Simulation summary

Q: What does r²SCAN give for ClO4PbRe (Pmn21)?
A: The shear modulus G is 14.6 GPa, the E is 36.7 GPa, the Poisson ratio is 0.25, the mass density is 6.71 g/cm3, the B is 22.7 GPa and the universal elastic anisotropy index is 0.86.